{"formula": "CaPdNiAl5", "sg": "#44", "case": "(010) surface plane, 10.9 Å film", "xc": "DFT (PBEsol)", "calculated band gap E_g [eV]": 0.00}
{"formula": "Zr3NbPd2", "case": "(110)-oriented slab, about 10 Å thick ({110} on the underlying cubic axes), with Ni for the outermost Pd", "xc": "DFT (PBEsol)", "E_vac − E_F [eV]": 3.86}
{"formula": "ordered Hf0.25Zr0.5Ti0.25O2", "sg": "#12", "case": "neutral point defect Vac_{O} (next to 1 Hf, 1 Ti and 1 Zr), 36-atom cell, from the pure elements", "xc": "DFT (r2SCAN)", "formation enthalpy [eV]": 6.65}
{"formula": "Ba2Se3", "sg": "#109", "xc": "hybrid DFT (HSE06)", "lattice parameter a [Å]": 6.212, "c lattice constant [Å]": 16.83, "crystal density [g/cm³]": 5.231, "mean distance to the closest neighbouring atom [Å]": 2.881, "shortest interatomic contact [Å]": 2.380}
{"formula": "SC16 GaAs", "sg": "#205", "case": "(001) surface plane, 10.4 Å film", "measured": "GaAs (phase not stated): band gap 1.43 eV (low-temperature grown)", "xc": "WC", "calculated band gap E_g [eV]": 0.67}
{"formula": "SrPt2GaAl", "sg": "I-4m2", "case": "Co substituting for Pt, 1 in 10", "xc": "TM", "DOS within ~0.4 eV of E_F [states/eV per atom]": 0.512}
{"formula": "CaCo2SiGe", "sg": "#107", "case": "point defect Sn_{Si}, 1 in 5", "xc": "r2SCAN+rVV10", "substitutional energy [eV]": 1.43}
{"formula": "CsBeF3", "sg": "#19", "case": "(100) surface plane, 4.8 Å film", "xc": "DFT (PBEsol)", "electron affinity χ [eV]": 0.80}